{"compound": "GaAlP2O8", "space_group": "C2", "method": "r2SCAN", "average distance from Ga to its 4 nearest neighbors [Å]": 1.822, "average distance from Al to its 4 nearest neighbors [Å]": 1.738}
{"compound": "GaAlIn2Se6", "space_group": "P1", "method": "HSE06", "average distance from Ga to its 4 nearest neighbors [Å]": 2.431}
{"compound": "GaCd3In2Zn2Sr2", "space_group": "C2", "method": "r2SCAN", "average distance from Ga to its 4 nearest neighbors [Å]": 2.725, "average distance from Cd to its 4 nearest neighbors [Å]": 2.833}
{"compound": "InGaAs2", "space_group": "Cmmm", "method": "r2SCAN", "average distance from Ga to its 4 nearest neighbors [Å]": 2.476}
{"compound": "ordered In0.5Ga0.5Te", "space_group": "Cm", "method": "HSE06", "average distance from Ga to its 4 nearest neighbors [Å]": 2.642}
{"compound": "InGa3BAs5", "space_group": "Cm", "method": "r2SCAN", "average distance from Ga to its 4 nearest neighbors [Å]": 2.448, "average distance from B to its 4 nearest neighbors [Å]": 2.182}
{"compound": "Al2Ga3InP4As2", "space_group": "Cm", "method": "r2SCAN", "average distance from Ga to its 4 nearest neighbors [Å]": 2.413, "average distance from In to its 4 nearest neighbors [Å]": 2.538}
{"compound": "Ga3AlS2Se4", "space_group": "Cm", "method": "r2SCAN", "average distance from Ga to its 4 nearest neighbors [Å]": 2.398, "average distance from Al to its 4 nearest neighbors [Å]": 2.379}